Simulation summary

Calculations on hexagonal BaGeAs (P-6m2, hexagonal) with r2SCAN yield a volume of 29.1 Å³ per atom.
With HSE06, we obtain for rhombohedral ZrSiC2 (R3m, rhombohedral) a calculated smallest direct gap of 1.573 eV.